Simulation summary

N substituting for O near the interface of SiO2 on Si3N4, within a-SiO2, 5.2 Å beyond interface 2, first shell of 2 Si / DFT (r2SCAN) (remark: one site in one model; one charge is only metastable; the same calculation in HSE06 missed its lab check) / transition level above valence band of amorphous Si3N4 (+1/0): -1.85 eV